Crystal, Symmetry, Method, Result
C22H28N4O6, P-1, r2SCAN+rVV10, "electrons per atom (filled shells, C 2p) 2.7; band centre from the valence band top (filled shells, C 2p) -4.59 eV; electrons per atom (filled shells, H 1s) 0.7; band centre from the valence band top (filled shells, H 1s) -5.07 eV; electrons per atom (filled shells, O 2p) 4.7; band centre from the valence band top (filled shells, O 2p) -2.90 eV"
MgAgIn14, P4/mmm, r2SCAN, "electrons per atom (filled shells, Ag 4d) 9.8; band centre from the Fermi level (filled shells, Ag 4d) -4.90 eV; electrons per atom (filled shells, In 5s) 1.3; band centre from the Fermi level (filled shells, In 5s) -4.63 eV; electrons per atom (filled shells, In 5p) 1.8; band centre from the Fermi level (filled shells, In 5p) -3.59 eV"
Sc5NiPd4, P4/mmm, r2SCAN, "electrons per atom (filled shells, Sc 3d) 1.8; band centre from the Fermi level (filled shells, Sc 3d) -2.40 eV; electrons per atom (filled shells, Ni 3d) 8.9; band centre from the Fermi level (filled shells, Ni 3d) -2.07 eV; electrons per atom (filled shells, Pd 4d) 9.3; band centre from the Fermi level (filled shells, Pd 4d) -3.74 eV"
ZnSn2As3, Cc, r2SCAN+rVV10, "electrons per atom (filled shells, Zn 3d) 10; band centre from the Fermi level (filled shells, Zn 3d) -7.96 eV; electrons per atom (filled shells, Sn 5s) 1.4; band centre from the Fermi level (filled shells, Sn 5s) -8.41 eV; electrons per atom (filled shells, Sn 5p) 2.2; electrons per atom (filled shells, As 4s) 1.7"
TiW2Cr, F-43m, r2SCAN, "electrons per atom (filled shells, Ti 3d) 2.9; band centre from the Fermi level (filled shells, Ti 3d) -1.71 eV; electrons per atom (filled shells, W 5d) 5.0; band centre from the Fermi level (filled shells, W 5d) -2.33 eV; electrons per atom (filled shells, Cr 3d) 5.1; band centre from the Fermi level (filled shells, Cr 3d) -1.72 eV"
La3Co7Pt2, R-3m, r2SCAN, "electrons per atom (filled shells, Pt 5d) 9.0; band centre from the Fermi level (filled shells, Pt 5d) -3.43 eV"
hafnium monosilicide (HfSi), Cmcm, r2SCAN, "electrons per atom (filled shells, Hf 5d) 3.3; band centre from the Fermi level (filled shells, Hf 5d) -2.85 eV; electrons per atom (filled shells, Si 3p) 2.9; band centre from the Fermi level (filled shells, Si 3p) -4.36 eV"
Sr2AgAu3Al4, P-4m2, r2SCAN, "electrons per atom (filled shells, Ag 4d) 9.8; band centre from the Fermi level (filled shells, Ag 4d) -5.50 eV; electrons per atom (filled shells, Au 5d) 9.6; band centre from the Fermi level (filled shells, Au 5d) -5.32 eV; electrons per atom (filled shells, Al 3p) 2.5; band centre from the Fermi level (filled shells, Al 3p) -2.80 eV"
CuHfSnS4, Imma, r2SCAN, "electrons per atom (filled shells, Cu 3d) 9.7; band centre from the Fermi level (filled shells, Cu 3d) -2.19 eV; electrons per atom (filled shells, Hf 5d) 2.6; electrons per atom (filled shells, Sn 5s) 1.5; band centre from the Fermi level (filled shells, Sn 5s) -6.75 eV; electrons per atom (filled shells, Sn 5p) 1.8"
Ag2CuRhF6, P21/c, r2SCAN, "electrons per atom (filled shells, F 2p) 5.6; band centre from the valence band top (filled shells, F 2p) -6.09 eV"
Cu2NiTe4, Imma, r2SCAN, "electrons per atom (filled shells, Te 5p) 4.4; band centre from the Fermi level (filled shells, Te 5p) -3.36 eV"
Ca2Ir4ZnSi3, P-4m2, r2SCAN, "electrons per atom (filled shells, Ir 5d) 8.3; band centre from the Fermi level (filled shells, Ir 5d) -3.21 eV; electrons per atom (filled shells, Zn 3d) 9.9; band centre from the Fermi level (filled shells, Zn 3d) -7.49 eV; electrons per atom (filled shells, Si 3p) 3.0; band centre from the Fermi level (filled shells, Si 3p) -4.33 eV"